| compound | symmetry | case | method | result |
|---|---|---|---|---|
| CaZnSn | F-43m, No. 216 | Cd-on-Sn substitution (Cd_Sn), 1 in 8 | DFT (r2SCAN) | lattice parameter a 6.677 Å; avg. dopant–NN distance (4 neighbors) 2.866 Å; relative change in mean atomic volume 0.757 % |
| Cd4Zn4Se7Te | P3m1, No. 156 | Sb-on-Se substitution (Sb_Se) (site 7 of 7), 14.3% Sb | DFT (r2SCAN) | calculated E_gap (HOMO-LUMO) 0.000 eV |